Computed values

formula	space group	case	theory	remark	result
ordered Hf0.25Ti0.75O2	Cm	biaxially strained by +3.6% in the (001) plane	GFN1-xTB (tight binding)	-	mean electron mass 2.71 m_e
rock-salt AgF	-	uniaxially strained by +2.4% along [001]	optB88-vdW	doubtful	lowest optical phonon at the zone centre (negative if imaginary) 133.4 cm⁻¹